Simulation summary

r2SCAN with HSE06 band edges predicts that NbRh3 on AlGaAs2(110) (remark: this method failed its lab check) has an n-type Schottky barrier of 0.82 eV and a p-type Schottky barrier of 0.92 eV. r2SCAN+rVV10 with HSE06 band edges predicts that LaPd<sub>3</sub>(110) on top of NbRuSb(110) (remark: this method failed a lab check: a barrier's change between two metals on one substrate) has an n-type Schottky barrier of 0.57 eV and a p-type Schottky barrier of 0.43 eV.